Calculated properties

rev-vdW-DF2//r2SCAN+rVV10 run on ClF3 on the siloxane-terminated α-quartz SiO2(0001) surface, undissociated, 0.70 molecules/nm² (remark: not checked against measurements) finished: adsorbate binding energy Eb (more negative = stronger binding) = -0.28 eV
HSE06-D3//r2SCAN+rVV10 run on SiCl2 on Si(100)-(2×1) bearing an OH–H pair on every dimer in the same-side (non-alternating) arrangement along the row, undissociated, 0.85 molecules/nm² (remark: not checked against measurements; at best metastable, as a reacted form is lower in r2SCAN+rVV10) finished: adsorbate binding energy Eb (more negative = stronger binding) = -1.30 eV
rev-vdW-DF2//r2SCAN+rVV10 run on HfCl4 adsorption complex on OH-covered amorphous HfO2, with 6.7 OH groups/nm², undissociated, 0.84 molecules/nm² (remark: not checked against measurements; one small patch, and a learned potential made the glass) finished: adsorbate binding energy Eb (more negative = stronger binding) = -2.36 eV
r2SCAN+rVV10 run on As(OEt)3 adsorbed on hydroxylated α-Al2O3(0001), with 15.3 bridging OH per nm², undissociated, 0.73 molecules/nm² (remark: not checked against measurements) finished: adsorbate binding energy Eb (more negative = stronger binding) = -1.11 eV
r2SCAN+rVV10 run on SiH3 on clean Mo(110), undissociated, 0.89 molecules/nm² (remark: this method missed its lab check; at best metastable, as a reacted form is lower in r2SCAN+rVV10) finished: adsorbate binding energy Eb (more negative = stronger binding) = -4.03 eV